First-principles data

We ran HSE06 on RbYO2 [R-3m] and found that its calculated Eg is 5.2 eV.

We ran r2SCAN+rVV10 on C10H9NO6Zn [P-1, No. 2] and found that its dNN(N–H) is 1.03 Å, its dNN(H–C) is 1.08 Å, its dNN(C–O) is 1.24 Å, its dNN(C–C) is 1.39 Å and its dNN(Zn–O) is 1.92 Å.

We ran r²SCAN on Pt4Ni7Co [P-1, No. 2] and found that its average QTAIM atomic volume of Co is 10.1 Å3, its average QTAIM atomic volume of Ni is 10.4 Å3 and its average QTAIM atomic volume of Pt is 16.4 Å3.

We ran r²SCAN on CaAu6In2 [C2/m] and found that its ΔHf is -0.3 eV per atom.

We ran HSE06 on NpPbLiBr6 [P-31c, No. 163] and found that its calculated direct gap Eg^dir is 3.40 eV.

We ran r²SCAN on TiNi6Zn3 [P21/m] and found that its Ti 3d partial density of states at the Fermi level per eV per Ti atom is 0.62, its Ni 3d partial density of states at the Fermi level per eV per Ni atom is 0.46 and its Zn 3d partial density of states at the Fermi level per eV per Zn atom is 0.011.

When Na2Ni5O10 [P-1] is calculated with r2SCAN+U, the nickel 3d occupation number per atom is 8.0, the centroid of the occupied Ni 3d PDOS (E_VBM = 0) is -4.11 eV, the oxygen 2p occupation number per atom is 4.9 and the centroid of the occupied O 2p PDOS (E_VBM = 0) is -3.71 eV.

We ran HSE06 on SrTa2O11P2 [R-3m, No. 166] and found that its calculated Eg is 4.2 eV.

We ran r²SCAN on W5Nb2Ta4 [P-1, No. 2] and found that its unscreened Drude plasma frequency ħω_p is 6.53 eV, its lowest unscreened intraband plasma energy over electric-field directions is 6.16 eV, its energy of the lowest plasmon mode is 23.75 eV, its plasmonic figure of merit −ε′/ε″ at 633 nm is 0.13, its total solar absorptance of an opaque surface is 34 % and its daylight transmittance of a 10 nm film is 21 %.

When CoTl3Na3O8 [R-3m, No. 166] is calculated with r2SCAN shifted to the HSE06 gap, the ordinary refractive index at 589 nm is 2.47 and the refractive index nc at 589 nm is 2.10.

When Cr2LaNaO8 [I-4m2, No. 119] is calculated with r²SCAN, the average volume per atom is 15 Å³/atom.

We ran r2SCAN+rVV10 on SrYBi [I4/mmm] and found that its CIELAB lightness L* is 66, its CIELAB a* is -5, its CIELAB b* is -8 and its chroma C* is 9.

We ran r2SCAN+rVV10 on ZrInAg3Te4 [P-43m, No. 215] (remark: elastically unstable) and found that its C11 is 43.3 GPa, its C12 is 25.4 GPa and its C44 is -7.0 GPa.

We ran r²SCAN on NbSc2 [C2/m, No. 12] and found that its mean atoms-in-molecules (AIM) charge on Sc is 0.98 e and its mean atoms-in-molecules (AIM) charge on Nb is -1.96 e.

We ran r2SCAN+rVV10 on SnNaICl2 [P21/m, No. 11] and found that its electron effective mass parallel to the layers is 0.80 m₀, its density-of-states mass of conduction electrons is 2.6 m₀, its NC (300 K) is 1.1e+20 cm^-3, its ΔE to next CB is 0.45 eV, its hole effective mass mh* is 3.8 m₀ and its in-plane hole effective mass is 3.3 m₀.

We ran r²SCAN on MoTi4Te4 [I4/m, No. 87] and found that its EFG Vzz (Ti) is -0.96 ×10²¹ V/m², its Ti-site field-gradient asymmetry parameter is 0.81, its absolute value of the nuclear quadrupole coupling constant of titanium is 5.72 MHz, its highest NQR transition frequency for Ti is 1.14 MHz, its EFG Vzz (Mo) is -16.7 ×10²¹ V/m² and its Mo-site field-gradient asymmetry parameter is 0.00.